amorphous Ga2O3, Ga atom (bonded to 4 O; 2.76 Å from the defect) at an O vacancy holding two H (charge +2; as one H on metal and a hydroxyl; the missing O was bonded to 3 Ga; nearest metals Ga at 1.8 Å, Ga at 1.9 Å, Ga at 2.2 Å, Ga at 2.8 Å and Ga at 2.9 Å) by DFT-r2SCAN (remark: not checked against measurements; a learned potential made the glass; without the cell's charged background, about 0.2 eV higher per unit of positive charge; with the core hole its sign may differ) => Ga 1s XPS binding energy shift (initial-state approximation) referenced to the mean of all Ga sites in the defect-free film 0.50 eV, change in the atom's initial-state Ga 1s binding energy on introducing the defect 0.05 eV
amorphous In-Ga-Zn oxide (In:Ga:Zn = 2:3:1), Ga atom (bonded to 5 O; 2.56 Å from the defect) at interstitial H (charge -1; as a hydroxyl; nearest metals Zn at 2.5 Å, Ga at 2.5 Å, Ga at 2.6 Å, Ga at 2.8 Å and Ga at 3.2 Å) by DFT-r2SCAN (remark: not checked against measurements; a learned potential made the glass; metals trap two of the electrons, and in HSE06 such forms are almost never as stable as charge +1; without the cell's charged background, about 0.2 eV higher per unit of positive charge; with the core hole its sign may differ) => Ga 1s XPS binding energy shift (initial-state approximation) referenced to the mean of all Ga sites in the defect-free film 0.02 eV, change in the atom's initial-state Ga 1s binding energy on introducing the defect 0.21 eV
a-In-Ga-O (cation ratio In:Ga = 1:2), Ga atom (bonded to 6 O; to 5 O without the defect; 3.55 Å from the defect) at an O vacancy (charge +2; the missing O was bonded to 1 In and 2 Ga; nearest metals In at 1.9 Å, Ga at 2.0 Å, Ga at 2.1 Å, In at 3.3 Å and In at 3.4 Å) by DFT-r2SCAN (remark: not checked against measurements; a learned potential made the glass; includes a lasting rearrangement of the glass; without the cell's charged background, about 0.2 eV higher per unit of positive charge; with the core hole its sign may differ) => Ga 1s XPS binding energy shift (initial-state approximation) referenced to the mean of all Ga sites in the defect-free film 0.00 eV, change in the atom's initial-state Ga 1s binding energy on introducing the defect 0.66 eV
amorphous indium gallium zinc oxide with an atomic ratio of In:Ga:Zn = 10:1:1, Ga atom (with a share of the trapped electrons; neighbours O at 1.85 and 1.86 Å; nearest metal In at 2.90 Å; 2.86 Å from the defect) at an O vacancy holding one H (charge -1; as H on metal; the missing O was bonded to 3 In; nearest metals In at 2.1 Å, In at 2.2 Å, In at 2.4 Å, Ga at 2.9 Å and In at 3.5 Å) by DFT-r2SCAN (remark: not checked against measurements; a learned potential made the glass; it may ionize in a larger cell; metals trap two of the electrons, and in HSE06 such forms are almost never as stable as charge +1; includes a lasting rearrangement of the glass; without the cell's charged background, about 0.2 eV higher per unit of positive charge; with the core hole its sign may differ) => Ga 1s XPS binding energy shift (initial-state approximation) referenced to the mean of all Ga sites in the defect-free film 0.21 eV, change in the atom's initial-state Ga 1s binding energy on introducing the defect 0.06 eV
InGaZnO4 (amorphous), Ga atom (bonded to 4 O; 2.39 Å from the defect) at interstitial H (charge -1; as a hydroxyl; nearest metals Ga at 2.3 Å, Ga at 2.4 Å, Ga at 2.7 Å, Zn at 2.7 Å and Zn at 2.7 Å) by DFT-r2SCAN (remark: not checked against measurements; a learned potential made the glass; the structure isn't a minimum in HSE06; it may ionize in a larger cell; metals trap two of the electrons, and in HSE06 such forms are almost never as stable as charge +1; includes a lasting rearrangement of the glass; without the cell's charged background, about 0.2 eV higher per unit of positive charge; with the core hole its sign may differ) => Ga 1s XPS binding energy shift (initial-state approximation) referenced to the mean of all Ga sites in the defect-free film 0.45 eV, change in the atom's initial-state Ga 1s binding energy on introducing the defect 0.29 eV
amorphous In-Ga-Zn oxide (In:Ga:Zn = 4:1:1), Ga atom (bonded to 4 O; 3.05 Å from the defect) at an O vacancy (charge +2; the missing O was bonded to 1 In, 1 Ga and 2 Zn; nearest metals In at 2.3 Å, Zn at 2.4 Å, Zn at 2.5 Å, Ga at 3.1 Å and Zn at 3.2 Å) by DFT-r2SCAN (remark: not checked against measurements; a learned potential made the glass; includes a lasting rearrangement of the glass; without the cell's charged background, about 0.2 eV higher per unit of positive charge; with the core hole its sign may differ) => Ga 1s XPS binding energy shift (initial-state approximation) referenced to the mean of all Ga sites in the defect-free film -0.19 eV, change in the atom's initial-state Ga 1s binding energy on introducing the defect -0.07 eV
amorphous indium gallium zinc oxide with an atomic ratio of In:Ga:Zn = 1:3:6, Ga atom (bonded to 4 O; 2.46 Å from the defect) at an O vacancy holding two H (charge +2; as one H on metal and a hydroxyl; the missing O was bonded to 1 Ga and 3 Zn; nearest metals Ga at 1.7 Å, Zn at 2.0 Å, Zn at 2.1 Å, Zn at 2.4 Å and Ga at 3.3 Å) by DFT-r2SCAN (remark: not checked against measurements; a learned potential made the glass; includes a lasting rearrangement of the glass; without the cell's charged background, about 0.2 eV higher per unit of positive charge; with the core hole its sign may differ) => Ga 1s XPS binding energy shift (initial-state approximation) referenced to the mean of all Ga sites in the defect-free film 0.41 eV, change in the atom's initial-state Ga 1s binding energy on introducing the defect 0.24 eV
a-Ga-Zn-O (cation ratio Ga:Zn = 1:1), Ga atom (bonded to 4 O; 3.11 Å from the defect) at interstitial H (charge -1; as H on metal; nearest metals Zn at 1.6 Å, Ga at 2.6 Å, Zn at 2.6 Å, Zn at 3.0 Å and Ga at 3.1 Å) by DFT-r2SCAN (remark: not checked against measurements; a learned potential made the glass; usually not the lowest form at this charge; without the cell's charged background, about 0.2 eV higher per unit of positive charge; with the core hole its sign may differ) => Ga 1s XPS binding energy shift (initial-state approximation) referenced to the mean of all Ga sites in the defect-free film -0.10 eV, change in the atom's initial-state Ga 1s binding energy on introducing the defect 0.11 eV
a-In-Ga-O (cation ratio In:Ga = 1:5), Ga atom (bonded to 5 O; to 4 O without the defect; 3.24 Å from the defect) at an O vacancy (charge +2; the missing O was bonded to 3 Ga; nearest metals Ga at 2.0 Å, Ga at 2.2 Å, Ga at 2.3 Å, Ga at 3.2 Å and Ga at 3.9 Å) by DFT-r2SCAN (remark: not checked against measurements; a learned potential made the glass; without the cell's charged background, about 0.2 eV higher per unit of positive charge; with the core hole its sign may differ) => Ga 1s XPS binding energy shift (initial-state approximation) referenced to the mean of all Ga sites in the defect-free film 0.10 eV, change in the atom's initial-state Ga 1s binding energy on introducing the defect -0.25 eV
amorphous indium gallium zinc oxide with an atomic ratio of In:Ga:Zn = 4:2:3, Ga atom (bonded to 5 O; 4.00 Å from the defect) at interstitial H (charge -1; as a hydroxyl; nearest metals Zn at 2.3 Å, Ga at 2.3 Å, Zn at 2.6 Å, Zn at 2.7 Å and In at 2.7 Å) by DFT-r2SCAN (remark: not checked against measurements; a learned potential made the glass; metals trap two of the electrons, and in HSE06 such forms are almost never as stable as charge +1; without the cell's charged background, about 0.2 eV higher per unit of positive charge; with the core hole its sign may differ) => Ga 1s XPS binding energy shift (initial-state approximation) referenced to the mean of all Ga sites in the defect-free film -0.20 eV, change in the atom's initial-state Ga 1s binding energy on introducing the defect 0.05 eV
amorphous indium gallium zinc oxide with an atomic ratio of In:Ga:Zn = 2:2:1, Ga atom (bonded to 4 O; 2.28 Å from the defect) at interstitial H (charge -1; as a hydroxyl; nearest metals Ga at 2.3 Å, Ga at 2.8 Å, In at 2.9 Å, Zn at 2.9 Å and In at 3.3 Å) by DFT-r2SCAN (remark: not checked against measurements; a learned potential made the glass; metals trap two of the electrons, and in HSE06 such forms are almost never as stable as charge +1; includes a lasting rearrangement of the glass; without the cell's charged background, about 0.2 eV higher per unit of positive charge; with the core hole its sign may differ) => Ga 1s XPS binding energy shift (initial-state approximation) referenced to the mean of all Ga sites in the defect-free film 0.16 eV, change in the atom's initial-state Ga 1s binding energy on introducing the defect 0.07 eV
amorphous indium gallium zinc oxide with an atomic ratio of In:Ga:Zn = 1:3:2, Ga atom (bonded to 5 O; 3.64 Å from the defect) at an O vacancy holding two H (charge +2; as one H on metal and a hydroxyl; the missing O was bonded to 1 Ga and 3 Zn; nearest metals Ga at 1.7 Å, Zn at 2.1 Å, Zn at 2.2 Å, Zn at 2.7 Å and Ga at 3.0 Å) by DFT-r2SCAN (remark: not checked against measurements; a learned potential made the glass; includes a lasting rearrangement of the glass; without the cell's charged background, about 0.2 eV higher per unit of positive charge; with the core hole its sign may differ) => Ga 1s XPS binding energy shift (initial-state approximation) referenced to the mean of all Ga sites in the defect-free film -0.36 eV, change in the atom's initial-state Ga 1s binding energy on introducing the defect -0.28 eV
amorphous indium gallium zinc oxide with an atomic ratio of In:Ga:Zn = 1:4:1, Ga atom (bonded to 4 O; 3.71 Å from the defect) at an O vacancy holding two H (charge 0; as two H on metals; the missing O was bonded to 1 In and 2 Ga; nearest metals Ga at 2.1 Å, Ga at 2.4 Å, In at 2.5 Å, Ga at 2.9 Å and Ga at 3.3 Å) by DFT-r2SCAN (remark: not checked against measurements; a learned potential made the glass; with the core hole its sign may differ) => Ga 1s XPS binding energy shift (initial-state approximation) referenced to the mean of all Ga sites in the defect-free film 0.14 eV, change in the atom's initial-state Ga 1s binding energy on introducing the defect -0.10 eV
amorphous indium gallium zinc oxide with an atomic ratio of In:Ga:Zn = 2:1:1, Ga atom (bonded to 4 O; 2.56 Å from the defect) at interstitial H (charge +1; as a hydroxyl; nearest metals In at 2.4 Å, In at 2.5 Å, Ga at 2.6 Å, In at 2.8 Å and In at 3.0 Å) by DFT-r2SCAN (remark: not checked against measurements; a learned potential made the glass; without the cell's charged background, about 0.2 eV higher per unit of positive charge; with the core hole its sign may differ) => Ga 1s XPS binding energy shift (initial-state approximation) referenced to the mean of all Ga sites in the defect-free film 0.29 eV, change in the atom's initial-state Ga 1s binding energy on introducing the defect 0.10 eV
a-In-Ga-O (cation ratio In:Ga = 2:1), Ga atom (with a share of the trapped electrons; neighbours O at 1.86, 1.89 and 1.90 Å; nearest metal In at 2.64 Å; 2.92 Å from the defect) at an O vacancy holding one H (charge -1; as H on metal; the missing O was bonded to 2 In and 1 Ga; nearest metals In at 1.8 Å, In at 2.2 Å, Ga at 2.9 Å, Ga at 3.2 Å and Ga at 3.2 Å) by DFT-r2SCAN (remark: not checked against measurements; a learned potential made the glass; it may ionize in a larger cell; metals trap two of the electrons, and in HSE06 such forms are almost never as stable as charge +1; without the cell's charged background, about 0.2 eV higher per unit of positive charge; with the core hole its sign may differ) => Ga 1s XPS binding energy shift (initial-state approximation) referenced to the mean of all Ga sites in the defect-free film -0.12 eV, change in the atom's initial-state Ga 1s binding energy on introducing the defect 0.16 eV
amorphous indium gallium zinc oxide with an atomic ratio of In:Ga:Zn = 1:1:2, Ga atom (bonded to 4 O; 2.88 Å from the defect) at interstitial H (charge -1; as H on metal; nearest metals Zn at 1.7 Å, In at 1.9 Å, Ga at 2.9 Å, Zn at 3.4 Å and Zn at 3.5 Å) by DFT-r2SCAN (remark: not checked against measurements; a learned potential made the glass; usually not the lowest form at this charge; without the cell's charged background, about 0.2 eV higher per unit of positive charge; with the core hole its sign may differ) => Ga 1s XPS binding energy shift (initial-state approximation) referenced to the mean of all Ga sites in the defect-free film 0.09 eV, change in the atom's initial-state Ga 1s binding energy on introducing the defect 0.45 eV